Calculated properties

α-molybdenum diboride (P6/mmm, #191), lutetium incorporated on the molybdenum sublattice (LuMo), 5.56% Lu-doped
functional: r2SCAN
near-Fermi-level density of states (DOS, window half-width ≈ 0.4 eV): 0.457 states/eV per atom

SrMgIn3 (I-4m2)
functional: HISS
near-Fermi-level density of states (DOS, window half-width ≈ 0.2 eV): 0.214 states/eV per atom

Sc2RuCo (Fm-3m), (110) surface, 4.4 Å film
functional: AM05
remark: doubtful: it includes the strain energy of another functional's geometry
surface energy: 2.05 J/m^2

Ga4TeSe3 (Pmn21), Bi substituting for Te, 1 in 4
functional: rVV10
remark: doubtful
substitution energy E_sub: 1.25 eV

CaIn2Zn4 (I4/mmm, #139)
functional: MS0
calculated bandgap: 0.00 eV

MgYPd5P2 (P4/mmm, #123), neutral missing magnesium atom (VMg), supercell size: 36 atoms
functional: HISS
near-Fermi-level density of states (DOS, window half-width ≈ 0.4 eV): 0.184 states/eV per atom

millerite (nickel monosulfide), (11-20) slab, film thickness 14.1 Å
functional: r2SCAN
average nearest-neighbour interatomic distance: 2.208 angstrom
film thickness (nucleus to nucleus): 12.95 angstrom
minimum nearest-neighbour distance: 2.166 angstrom

BeZnSe2 (Pmc21)
functional: PET-MAD-S 1.6+D3(BJ) (machine-learned potential)
compression modulus: 71 GPa

Mg3PdAl3Ge2 (P-62m, #189), (10-10) slab, film thickness 11.7 Å
functional: HSE06
calculated bandgap: 0.00 eV

tetragonal tungstic oxide (P4/ncc, #130), magnesium incorporated on the tungsten sublattice (MgW), site fraction 1/8
functional: r2SCAN+rVV10
remark: doubtful: the cells may differ in a second way, such as a distortion that only some of them made, so their differences needn't come from the stated change
substitution energy E_sub: 8.24 eV

ordered MoVS1.5Se2.5 (P3m1, #156), bismuth incorporated on the vanadium sublattice (Bi_{V}) (next to 6 Se), site fraction 1/6
functional: rev-vdW-DF2
near-Fermi-level density of states (DOS, window half-width ≈ 0.4 eV): 0.382 states/eV per atom
electron spin polarization in an energy window around EF: -13.22 %
net μ_spin per cell: 1.681 μB
maximum local spin moment: 0.668 μB

Sr2HfPbO6 (P21/c, #14), (010) slab, film thickness 5.9 Å
functional: HSE06
calculated smallest direct gap: 3.503 eV

copper(II) tetracyanidoborate, 2D sheet
functional: PBEsol
E_vac − E_VBM: 8.73 eV

orthorhombic silicon diarsenide, 2D sheet, number of layers: 1
functional: HISS
calculated bandgap: 2.38 eV

Ag2Cu (P4/nmm)
functional: rMS-RPBEl
remark: doubtful: it includes the strain energy of another functional's geometry
enthalpy of formation: 0.05 eV/atom

TiPd3 (I4/mmm, #139), copper incorporated on the palladium sublattice (CuPd) (site 2 of 2), site fraction 1/24
functional: PBEsol
near-Fermi-level density of states (DOS, window half-width ≈ 0.4 eV): 0.595 states/eV per atom